Computed values

Within PBE, Ge2 S5 Sc2 in P3̄m1 is found to have a hole effective mass mh* harmonically averaged over directions of 0.508 m0.
Within PET-OMat-S (machine-learned potential), Nb2 S1 Se1 in P6̄m2 (remark: without LO-TO splitting) is found to have an ω_max(Γ) of 304 cm⁻¹.